First-principles data

Crystal & Case & Method & Remark & Result \\
\hline
interstitial Cl in non-crystalline Ga-Zn oxide of metal ratio Ga:Zn = 1:1 & for EF at the CB minimum and ½Cl2 as the reservoir, at the position where Cl settles at charge -1 as chloride, with bond distances to Zn of 2.39, 2.46 and 2.75 Å & HSE06 (relaxed in HSE06) & a learned potential made the glass; not checked against measurements; one site in one model & formation energy in charge state -1 -0.78 eV \\
atomic Cu adsorbed on Al-terminated θ-CuAl2(001) precovered with 21.9 Cu per nm² & in-plane cell area 1.46 nm² & rev-vdW-DF2 & this method missed its lab check on clean surfaces; the surface itself rearranges; the layer rearranges into a lower form than its reference; the layer has a lower arrangement that the search missed; the layer is metastable & formation energy with solid elemental Cu as reference 0.57 eV; ΔE_ads relative to the clean surface (positive = weaker adsorption) 0.17 eV \\